Simulation summary

non-crystalline In-Zn oxide of metal composition In:Zn = 1:1, O atom (bonded to 2 In and 1 Zn; to 2 In and 2 Zn without the defect; 3.39 Å from the defect) at an O vacancy holding one H (charge -1; as H on metal; the missing O was bonded to 2 In and 1 Zn; nearest metals In at 1.9 Å, Zn at 2.1 Å, In at 2.2 Å, In at 3.2 Å and Zn at 3.6 Å); LAK on r²SCAN geometries (remark: such values missed their lab check; a learned potential made the glass; the structure isn't a minimum in HSE06; it may ionize in a larger cell; metals trap two of the electrons, and in HSE06 such forms are almost never as stable as charge +1); C_Q(¹⁷O): -1.79 MHz